15R-ZnS, -3.6% uniaxial strain parallel to [11-20] by mBJ => average electron effective mass 0.27 m0; vs expt.: unstrained ZnS (phase not stated): electron mass = 0.28 m_e (at Γ)
trigonal SnHfSi2O8 (P3m1, no. 156) by DFT-PBEsol => average electron effective mass 1.08 m0
14H-SiC (P3m1), at 7.5 GPa by DFT-PBE => average electron effective mass 0.47 m0; vs expt.: SiC (phase not stated) at ambient pressure: electron mass = 0.6 m_e (mean value)
tetragonal MgSn3Cd2O6 (P4mm, no. 99), at 3 GPa by r2SCAN+rVV10 (remark: doubtful: the gap is so narrow that the bands may be inverted) => average electron effective mass 1.22 m0
AgTaO3 (R-3c), +1.5% uniaxial strain along [1-100] by DFT-PBEsol (remark: doubtful) => average electron effective mass 0.45 m0
Li4SrSe2I2 (P4/mmm), -1% uniaxial strain along [110] by DFT-PBE => average electron effective mass 0.55 m0
Ga3AlP3As (Cm), +3% biaxial strain in the (001) plane, other dimensions held by DFT (LDA) => average electron effective mass 0.09 m0
trigonal SnGeO4 (P321, no. 150), at 0.5 GPa by DFT-r2SCAN => average electron effective mass 0.43 m0
Y2ScAlO6 (P-6m2) by MS2 => average electron effective mass 0.90 m0
tetragonal InGaN2 (P-4m2, no. 115) by DFT-PBEsol (remark: doubtful: the gap is so narrow that the bands may be inverted) => average electron effective mass 0.05 m0
tetragonal CdPbTe2 (P-4m2, no. 115), keeping the CdHgTe2 lattice by DFT-PBE => average electron effective mass 0.24 m0
TiO2 (P3121) by DFT-PBE => average electron effective mass 1.19 m0; vs expt.: TiO2 (anatase, I41/amd): electron mass = 1 m_e (smallest effective mass, slightly oxygen-deficient)